First-principles data

PW6B95-D3(BJ)//ωB97X-D3(BJ) gives gas-phase ligand exchange between CuCl and SiH2Cl2 to form CuH and SiHCl3 (remark: not checked against measurements; the saddle lies below the separated products) an activation enthalpy at 298 K relative to the separated reactants on the singlet surface of 23.3 kJ mol⁻¹.
ωB97M(2)//PBE0-D3(BJ) predicts that the gas-phase reaction Ti(OtBu)4 + HF → TiF(OtBu)3 + tBuOH (remark: not checked against measurements; the reactants first form a complex; the barrier from the reactants' complex may be much higher) has an enthalpy of activation, ΔH‡, at T = 298 K for a single step, with separated reactants as the zero of enthalpy of -22.8 kJ mol⁻¹.
ωB97M(2)//PBE0-D3(BJ) predicts that the gas-phase reaction Ta(NtBu)(NEtMe)3 → Ta(NtBu)H(NEtMe)2 + MeN=CHMe (remark: not checked against measurements) has a single-step barrier height in enthalpy at 298 K of 180.7 kJ mol⁻¹.
PBE0-D3(BJ)//ωB97X-D3(BJ) gives the gas-phase reaction CoCp(CO) + Si(OH)(CH3)(OSiH3)2 → CoH(OSi(CH3)(OSiH3)2)Cp(CO) (second reactant: a molecular model of a silanol beside a methyl; surface modeled: a low-k organosilicate) (remark: not checked against measurements) an activation enthalpy at 298 K relative to the separated reactants on the singlet surface of 85.2 kJ mol⁻¹.
PBE0-D3(BJ) predicts that the gas-phase reaction Si(CH3)3(N(CH3)2) → Si(CH2)(CH3)(N(CH3)2) + CH4 (remark: the same calculation in ωB97M-V missed its lab check on main-group barriers) has an activation enthalpy of an individual reaction step at 298 K of 333.1 kJ mol⁻¹ and a one-step entropy of activation (298 K, 1 bar) of 1 J/(mol K).
optB88-vdW//PBE0-D3(BJ) gives the gas-phase reaction Al(CH2CHCH2)(C2H5)2 → AlH(CH2CHCH2)(C2H5) + C2H4 (remark: the same calculation in ωB97M-V missed its lab check on main-group barriers; a bond opens before this saddle, over an unknown barrier) an activation enthalpy of an individual reaction step at 298 K of 114.5 kJ mol⁻¹.
PW6B95-D3(BJ)//ωB97X-D3(BJ) gives the gas-phase ligand exchange Ni(CH2CHCH2)Cp + SiH3N(CH3)2 → Ni(N(CH3)2)Cp + SiH3CH2CHCH2 (remark: not checked against measurements) a transition-state enthalpy relative to the separated reactants at 298 K for the triplet pathway of 107.1 kJ mol⁻¹.
ωB97M-V//PBE0-D3(BJ) gives the gas-phase reaction HfBr4 + HF → HfFBr3 + HBr (remark: not checked against measurements; the barrier from the reactants' complex may be much higher) an enthalpy of activation, ΔH‡, at T = 298 K for a single step, with separated reactants as the zero of enthalpy of 3.8 kJ mol⁻¹, an activation Gibbs energy ΔG‡ at 298 K and 1 bar for a single step, with separated reactants as the zero of energy of 41 kJ mol⁻¹, an activation Gibbs energy ΔG‡ at 500 K and 1 bar for a single step, with separated reactants as the zero of energy of 68 kJ mol⁻¹ and an activation Gibbs energy ΔG‡ at 700 K and 1 bar for a single step, with separated reactants as the zero of energy of 94 kJ mol⁻¹.
PBE0-D3(BJ) gives the gas-phase reaction Al(CH3CH(CH2)CH3)2(dmap) → AlH(CH3CH(CH2)CH3)(dmap) + CH3C(CH2)CH3 (dmap: 1-dimethylamino-2-propoxide) (remark: the same calculation in ωB97M-V missed its lab check on main-group barriers) an activation enthalpy of an individual reaction step at 298 K of 165.8 kJ mol⁻¹ and a one-step entropy of activation (298 K, 1 bar) of -10 J/(mol K).
ωB97M-V//ωB97X-D3(BJ) gives the gas-phase abstraction Rh(cod)Cp + CH3 → Rh(cyclo[CH2CH2CHCHCH2CHCHCH])Cp + CH4 (cod: 1,5-cyclooctadiene) (remark: this method missed its lab check on activation energies) an activation enthalpy at 298 K relative to the separated reactants on the doublet surface of 34.9 kJ mol⁻¹.
r2SCAN-D4//PBE0-D3(BJ) predicts that the gas-phase reaction Ti(OtBu)4 → Ti(OH)(OtBu)3 + Me2C=CH2 (remark: not checked against measurements) has a single-step barrier height in enthalpy at 298 K of 203.7 kJ mol⁻¹.
ωB97M-V//PBE0-D3(BJ) predicts that the gas-phase reaction SnMe3(iPr) → SnHMe3 + propene (remark: not checked against measurements) has a single-step barrier height in enthalpy at 298 K of 330.0 kJ mol⁻¹, a single-step barrier height in Gibbs free energy at 298 K and 1 bar of 330 kJ mol⁻¹, a single-step barrier height in Gibbs free energy at 500 K and 1 bar of 329 kJ mol⁻¹ and a single-step barrier height in Gibbs free energy at 700 K and 1 bar of 328 kJ mol⁻¹.
r2SCAN-D4//ωB97X-D3(BJ) gives the gas-phase silylation Mo(N(CH3)2)4 + SiH4 → Mo(N(CH3)2)3(SiH3) + HN(CH3)2 (remark: not checked against measurements) a transition-state enthalpy relative to the separated reactants at 298 K for the triplet pathway of 116.9 kJ mol⁻¹.
PBE0-D3(BJ)//ωB97M-V predicts that the gas-phase reaction Li(OiPr) → LiH + Me2CO (remark: not checked against measurements; the saddle lies below the separated products) has a single-step barrier height in enthalpy at 298 K of 113.6 kJ mol⁻¹.
rev-vdW-DF2//PBE0-D3(BJ) predicts that the gas-phase reaction Ni(EtCp)2 → Ni(EtCp)(CH3) + cyclo[C(CH2)CHCHCHCH] (remark: the same calculation in ωB97M-V missed its lab check on main-group barriers; the saddle lies below the separated products; a bond opens before this saddle, over an unknown barrier) has an activation enthalpy of an individual reaction step at 298 K of 230.3 kJ mol⁻¹.
ωB97M-V//ωB97X-D3(BJ) predicts that the gas-phase ligand exchange Si(CH3)3(N(CH3)2) + AlH3 → SiH(CH3)3 + AlH2(N(CH3)2) (remark: not checked against measurements) has an activation enthalpy at 298 K relative to the separated reactants on the singlet surface of -15.8 kJ mol⁻¹.